Calculated properties

According to r2SCAN meta-GGA, TaIrNi2 (space group P4/mmm) (on the lattice of TaCoNi2) has a transverse speed of sound in a polycrystal of 3.226 km/s and an elastic Debye temperature of 471.0 K.

According to PBEsol+DMFT, CoRh2Se4 (space group C2/m) (+1.8% shear strain between [001] and [010]) has a largest lasting moment of a d shell in the paramagnet of 0.510 μB, a largest instantaneous moment of a d shell of 1.461 μB and a mass enhancement of the quasiparticles of 1.431.

At the DD-RSH-CAM level, PbZn2O3 (space group Immm) shows a calculated band gap of 3.1 eV.

According to DFT (PBEsol), Na2Zn2GeSn (space group P-6m2) has a calculated band gap of 0.0 eV.